Computed values

Compound & Space group & Case & Method & Remark & Defect formation enthalpy ΔH$_{f}$ [eV] \\
\hline
Mg$_{2}$La$_{3}$Ga$_{9}$ & No. 12 & neutral magnesium self-interstitial, 28-atom cell, from the pure elements & SevenNet-0 (machine-learned potential) & - & 0.65 \\
Ba$_{3}$Sn$_{2}$BiO$_{9}$ & No. 164 & neutral bismuth-on-tin antisite defect, 30-atom cell, from the pure elements & r2SCAN & - & 2.55 \\
RbK2SbBr6 & R3, rhombohedral & neutral Rb vacancy, 40-atom host supercell, chemical potentials taken from the elemental phases & PBEsol & - & 3.93 \\
Zr$_{6}$CO & No. 155 & neutral vacant zirconium site (next to 2 O), 32-atom cell, from the pure elements & optB88-vdW & doubtful: it includes the strain energy of another functional's geometry & 2.72 \\
YAu$_{2}$Al$_{3}$ & No. 191 & neutral vacant aluminum site, 54-atom cell, from the pure elements & PBEsol & doubtful & 0.82 \\
PbHfO$_{3}$ (lead hafnium oxide) & No. 46 & neutral vacant lead site, 30-atom cell, from the pure elements & r2SCAN+rVV10 & - & 4.43 \\
Al$_{2}$PAs & No. 166 & neutral vacant arsenic site, 32-atom cell, from the pure elements & rMS-RPBEl & doubtful: it includes the strain energy of another functional's geometry & 1.12 \\
Cd5HgS3Se3 & P3m1 & neutral Cd-on-Hg antisite, 48-atom cell, from the pure elements & HSE06 & - & -0.93 \\